Computed values

[HSE06 on r2SCAN+rVV10 geometries] antipolar orthorhombic (Pbca) Hf0.5Zr0.5O2 doped with 6.25 cat.% Ge, epitaxially strained to the (001) plane of the polar phase at +3% biaxial strain, in its own lowest-energy orientation, single Hf15Zr15Ge2O64 SQS (remark: not checked against measurements): calculated band gap E_g (counting any defect levels) = 4.86 eV
[HSE06 on r2SCAN+rVV10 geometries] AbC BcA stacking configuration of parallel bilayer PtS2, stacking notation starts at the bottom, capitals mark anions (remark: not checked against measurements): calculated band gap E_g = 2.07 eV
[HSE06 hybrid DFT] wurtzite AlN alloyed with Mg and V at 16.7% and 8.33% of the cation sites, respectively, fully relaxed, single Al36Mg8V4N48 SQS (remark: this method missed its lab check): calculated band gap E_g (counting any defect levels) = 2.14 eV
[HSE06 hybrid DFT] polar o-phase Hf0.5Zr0.5O2 (Pca2_1) doped with Al on 6.25% of cation sites, with 1.56% of the O sites vacant for charge compensation and a further 3.12% vacant uncompensated, fully relaxed, single Hf15Zr15Al2O61 SQS (remark: not checked against measurements): calculated band gap E_g (counting any defect levels) = 2.19 eV